First-principles data

transition-state theory on rev-vdW-DF2//r2SCAN+rVV10 run on a-HfO2 with 6.7 F/nm², MoCl5 adsorbed on a full inhibitor layer of butanethiol (bound by BuSH + F* → C4H9S* + HF; 4.2 per nm²), in-plane cell area 1.19 nm² (remark: not checked against measurements; one patch of a glass that a learned potential made; the slab has a lower form; with estimated vibrations) finished: Arrhenius parameter Ea of molecular desorption at 400 °C = 0.55 eV, 250 °C rate constant for desorption as the intact molecule, as log10(k/s⁻¹) = 11.2, 400 °C rate constant for desorption as the intact molecule, as log10(k/s⁻¹) = 12.4, 550 °C rate constant for desorption as the intact molecule, as log10(k/s⁻¹) = 13.2